We ran r2SCAN+U on Lu2Cr2O7 (C2/m, monoclinic) and found that its site magnetic moment (max.) is 1.51 μB, its net magnetization is 0.00 T and its E(lowest non-FM order) − E(FM) is -47 meV per magnetic atom.

When Tl5Co2Cl10 (P2, monoclinic) is calculated with r2SCAN+U, the site magnetic moment (max.) is 2.56 μB, the net magnetization is 0.11 T and the E(lowest non-FM order) − E(FM) is 8.8 meV per magnetic atom.

When Co2ReO6 (P4_2nm, tetragonal) is calculated with r2SCAN+U, the site magnetic moment (max.) is 2.56 μB, the net magnetization is 0.00 T and the E(lowest non-FM order) − E(FM) is -2 meV per magnetic atom.

When VMn (Cmmm, orthorhombic) is calculated with r2SCAN, the site magnetic moment (max.) is 3.07 μB, the net magnetization is 0.00 T and the absolute DOS spin polarization at EF is 0.0 %.

We ran r2SCAN on Ba3ZnMn2O6 (C2, monoclinic) and found that its site magnetic moment (max.) is 3.62 μB, its net magnetization is 0.00 T and its E(lowest non-FM order) − E(FM) is -85 meV per magnetic atom.

We ran r2SCAN on Fe2In3Ga3S12 (P6_3, hexagonal) and found that its site magnetic moment (max.) is 3.31 μB, its net magnetization is 0.00 T and its absolute DOS spin polarization at EF is 0.0 %.

We ran r2SCAN on Zr2Cr3B14 (P-6m2, hexagonal) and found that its site magnetic moment (max.) is 1.04 μB, its net magnetization is 0.00 T, its absolute DOS spin polarization at EF is 0.0 % and its E(lowest non-FM order) − E(FM) is -40 meV per magnetic atom.

When Mn(IO3)F (Pnma, orthorhombic) is calculated with r2SCAN, the site magnetic moment (max.) is 4.13 μB, the net magnetization is 0.00 T and the E(lowest non-FM order) − E(FM) is -17 meV per magnetic atom.